{"compound": "SnGeSi14", "space_group": "P-42m", "system": "+3% uniaxial strain along [001]", "method": "PET-OMAD-S (machine-learned potential)", "average volume per atom [Å³ per atom]": 21}